DFT results

According to WC, neutral interstitial hydrogen in Cs3SO4F in No. 215 (supercell size: 36 atoms) has a total spin magnetic moment of the cell of 1 μB.
According to r²SCAN+rVV10, Ag substituting for Bi in Bi2Ge3O9 in P63/m (1 in 4) has a total spin magnetic moment of the cell of 2 μB and a maximum local spin moment of 0.664 μB.
According to r²SCAN+D3(BJ), a substitutional indium impurity at the cadmium site in Mg2Cd2ZnTe5 in No. 119 (25% In-doped) (remark: doubtful: the moment doesn't fit the electron count, so bands are partly filled on this k-mesh) has a total spin magnetic moment of the cell of 0.750 μB and a maximum local spin moment of 0.186 μB.
According to DD-RSH-CAM, a substitutional vanadium impurity at the magnesium site in cubic magnesium germanide (1-in-32 replacement) has a total spin magnetic moment of the cell of 3 μB and a maximum local spin moment of 2.495 μB.